Calculations on C18H12N2S2 (space group P-1) with rVV10 yield a heat of formation of -0.06 eV/atom.
Calculations on Ga4PAsSb2 (space group Amm2) (under 0.5 GPa pressure) with HSE06 yield a calculated minimum vertical band gap of 0.756 eV and a median energy of optical excitations of 4.435 eV.
Calculations on PuIr3B2 (space group P6/mmm) ((0001)-plane biaxial strain: +0.8%) with HSE12s yield a volume of 13.4 Å3/atom.
With rSCAN, we obtain for V3Rh2Pt (space group P4/mmm) a heat of formation of -0.46 eV/atom.
Calculations on UBC (uranium borocarbide) (space group Cmcm) ((001)-plane biaxial strain: +1.6%) with r2SCAN yield a wavenumber of the lowest-lying optical phonon at the Brillouin zone centre (negative if imaginary) of 125.2 cm^-1.
Calculations on Al2Te3 (aluminum telluride) (space group I4_1md) with HSE06 yield a calculated minimum vertical band gap of 2.629 eV and an orientationally averaged effective hole mass (harmonic average) of 0.389 m₀. Experiment gives Al2Te3 (hexagonal, P63mc) a band gap of 2.2 eV.
Calculations on FeCo3Ni (space group P2_1/m) (lattice parameters set to FeCo3Pt values) with r2SCAN yield a near-Fermi-level density of states (DOS, window half-width ≈ 0.2 eV) of 0.816 states/eV per atom, a spin polarization ratio near the Fermi energy of -71.19 % and a largest local magnetic moment (spin contribution) of 3.109 μ_B.
Calculations on CdZn3SiO6 (space group R3m) with r2SCAN yield a mass density of 5.736 g cm⁻³, a mean distance to the closest neighbouring atom of 1.937 angstrom, a unit cell dimension a of 3.185 angstrom, a cell parameter along the c axis of 42.78 angstrom and a mean distance d_avg of the 7 nearest atoms from the Si site of 1.982 angstrom.
Calculations on UCo5Si3 (space group P4/mmm) ((001)-plane biaxial strain: +2.25%) with HSE06 yield a calculated band-gap energy of 0.00 eV.
Calculations on Li2UF8 (space group I4/mmm) with HSE06 yield a calculated minimum vertical band gap of 4.745 eV and an orientationally averaged effective hole mass (harmonic average) of 2.882 m₀.
Calculations on Ti2Cu3Ga (space group Cmmm) with PBEsol yield a magnetization M of 0.28 μB per atom.
Calculations on TlHgF3 (space group Pm-3m) with r2SCAN yield an electron effective mass of 0.63 m₀.
Calculations on Ta3Ru (space group Pm-3n) with AM05 yield a near-Fermi-level density of states (DOS, window half-width ≈ 0.2 eV) of 0.625 states/eV per atom.
With r2SCAN, we obtain for KPdF6 (space group R-3m) (-3.6% uniaxial strain along [1-100]) a calculated band-gap energy of 0.00 eV.
Calculations on Zr2Nb3Te4 (space group Cm) with r2SCAN yield a heat of formation of -0.70 eV/atom.
With PET-MAD-S 1.6 (machine-learned potential), we obtain for KVN2 (space group Fd-3m) a wavenumber of the lowest-lying optical phonon at the Brillouin zone centre (negative if imaginary) of -171.3 cm^-1.